Within r²SCAN, Pb₃BaBr₄F₄ (space group P4mm) is found to have a conduction-band effective mass parallel to the ab plane of 0.53 m0 and an electron mass parallel to the c-axis of 0.61 m0.

Within r2SCAN+rVV10, CaSn(H2PO2)6 (space group R-3) is found to have a computed minimum vertical band gap in the presence of SOC of 5.16 eV.